Calculated properties

Within harmonic transition-state theory on rev-vdW-DF2, CH$_{3}$CH$_{2}$OH* dissociation into CH$_{3}$CHOH* + H* on the Mo(110) surface at an acac coverage of 2.3 nm⁻² (1.75 nm² cell, acac: acetylacetonate) (remark: this method missed its lab check on clean surfaces' barriers; the layer has a lower arrangement that the search missed; any barrier to entering the layer is left out) is found to have a log10 of the reaction probability per collision from the gas (300 °C, if the layer doesn't block it) of -5.0. Within harmonic transition-state theory on RPBE//rev-vdW-DF2, the reaction Rh(acac)(cod)* → Rh(cyclo[CH2CH2CHCHCH2CHCHCH])(acac)* + H* on Rh(211) precovered with 7.9 O per nm² (1.78 nm² cell, acac: acetylacetonate, cod: 1,5-cyclooctadiene) (remark: the barrier may be too high, as the path starts above the reactants' lowest state; the surface itself rearranges; any barrier to entering the layer is left out; may be too fast, as any rise to the separated fragments isn't counted) is found to have a log10 of the reaction probability per collision from the gas (300 °C, if the layer doesn't block it) of -22.3. dissociation of adsorbed H$_{2}$O$_{2}$ into 2 adsorbed OH on Ir(111) at an O precoverage of 9.7 nm⁻² (slab area 1.03 × 10⁻¹⁴ cm² per cell) was studied in harmonic transition-state theory on optB88-vdW//rev-vdW-DF2 (remark: the same calculation in rev-vdW-DF2 missed its lab check on clean surfaces' barriers; a structure isn't fully relaxed; the layer rearranges into a higher form than its reference, and a lower one may exist; the search may have missed a lower arrangement of the layer; any barrier to entering the layer is left out), where its log10 of the reaction probability per collision from the gas (300 °C, if the layer doesn't block it) equals -1.7. Within harmonic transition-state theory on RPBE//rev-vdW-DF2, the reaction HI* → H* + I* on Ru(0001) precovered with 6.9 Cl per nm² (1.02 nm² cell) (remark: any barrier to entering the layer is left out) is found to have a log10 of the reaction probability per collision from the gas (300 °C, if the layer doesn't block it) of -9.6. SiH$_{3}$N(CH$_{3}$)$_{2}$* splitting into N(CH$_{3}$)$_{2}$* and SiH$_{3}$* on the (112) facet of tetragonal MoSi$_{2}$, Si-terminated, with 16.9 Si per nm² preadsorbed (slab area 1.24 × 10⁻¹⁴ cm² per cell) was studied in harmonic transition-state theory on r²SCAN+rVV10//rev-vdW-DF2 (remark: the same calculation in rev-vdW-DF2 missed its lab check on clean surfaces' barriers; the layer has a lower arrangement that the search missed; the surface itself rearranges; the layer rearranges into a lower form than its reference; may be too fast, as any rise to the separated fragments isn't counted), where its log10 of the reaction probability per collision from the gas (300 °C) equals 0.0. the reaction Ti(CH3)Cl3* → TiCl3* + CH3* on Al-terminated Al3Ti(110) precovered with 7.1 CH3 per nm² (1.4 nm² cell) was studied in harmonic transition-state theory on rev-vdW-DF2 (remark: this method missed its lab check on clean surfaces' barriers; the layer has a lower arrangement that the search missed; the saddle has no imaginary mode on a rigid slab; the program warned about an electronic state; the search may have missed a lower arrangement of the layer; the layer is metastable; a lower path may have been missed; may be too fast, as any rise to the separated fragments isn't counted), where its log10 of the reaction probability per collision from the gas (300 °C, if the layer doesn't block it) equals -13.5. the reaction Al(CH3)2Cl* → Al(CH3)2* + Cl* on Al-terminated θ-CuAl2(001) precovered with 8.2 Cl per nm² (slab area 1.46 × 10⁻¹⁴ cm² per cell) was studied in harmonic transition-state theory on RPBE//rev-vdW-DF2 (remark: the surface itself rearranges; the layer rearranges into a higher form than its reference, and a lower one may exist; only an estimate, as no saddle converged; may be too fast, as any rise to the separated fragments isn't counted), where its log10 of the reaction probability per collision from the gas (300 °C, if the layer doesn't block it) equals -32.5.